Calculated properties

| crystal | symmetry | case | theory | remark | result |
|---|---|---|---|---|---|
| Nb2AlC(0001)/aluminum nitride (11-20), lattice match 3 | - | - | r2SCAN+rVV10 with HSE06 band edges | this method failed a lab check: a barrier's change between two metals on one substrate | n-type barrier height 2.31 eV; p-type barrier height 3.33 eV |
| tetragonal O4RhV | #109 | partner: Au(111) | r2SCAN meta-GGA | - | r²SCAN adhesion energy per unit area on gold (111) 0.33 J m⁻²; adhesion-to-cohesion ratio for contact with gold (111) at the r²SCAN level 0.19; r2SCAN interface energy with Au(111) 1.19 J m⁻² |
| PtTeSe/tungsten disulfide vdW heterojunction | - | - | r2SCAN+rVV10 with HSE06 band edges | - | conduction band offset ΔE_c (positive if lower in WS2) -0.706 eV |
| strontium fluoride (110) grown on lanthanum oxybromide (001), lattice match 2 | - | - | r2SCAN+rVV10 | - | work of separation 0.203 J m⁻²; minimum interfacial distance 3.10 Å; interface dipole potential -0.244 eV |